r2SCAN+D3(BJ) gives a two-dimensional (2D) nanosheet of titanium vanadium selenide (TiV$_2$Se$_6$) in C2/m (2 layers) a net spin moment of 0.3 μB per atom. PBEsol predicts that a (110) slab of half-Heusler ScNiSb in F-43m (6.4 Å film) has a surface formation energy of 1.6 J m⁻². HSE12 gives a (11-20) slab of cerium titanium oxide (CeTi$_2$O$_6$) in P-31m (7.6 Å film) a calculated minimum vertical band gap of 4.064 eV. In experiments on bulk CeTi2O6 (C2/m), the band gap is 2.7 eV. r2SCAN gives a thin film exposing the (001) face of Pd$_2$Ni intermetallic (about 12 Å thick ({110} on the underlying cubic axes), with Pt for the outermost Pd) a net spin moment of 0.6 μB per atom. PBEsol gives LaHfAu$_2$Ga$_2$ intermetallic in P-6m2 an elastic modulus C$_{33}$ of 125.4 GPa, an elastic modulus C$_{44}$ of 50.35 GPa, a Poisson's ratio from the Hill-averaged bulk and shear moduli of 0.291, an aggregate compressional wave velocity V$_P$ of 3.922 km/s, a S-wave velocity of the polycrystalline material of 2.128 km/s and a Debye temperature from elastic constants of 259.1 K. r2SCAN gives an arsenic-on-selenium substitution in MgCd$_2$SSe$_2$ in Imm2 (1 in 10) (remark: doubtful) a calculated widest gap in the density of states around E$_F$ of 0.989 eV. PBEsol gives a thin film exposing the (11-20) face of platinum iron oxide (PtFeO$_2$) (about 8 Å thick (on the ordered crystal's own axes)) a length of lattice vector a of 4.805 Å, a unit-cell parameter b of 6.264 Å, a nearest-neighbor distance averaged over all atoms of 1.911 Å and a thickness t measured between outermost atomic centres of 7.029 Å. PBEsol gives a (10-10) slab of Nb in P6$_3$/mmc (14.1 Å film) an average DOS within approximately ±0.2 eV of the Fermi level of 1.076 states/eV per atom.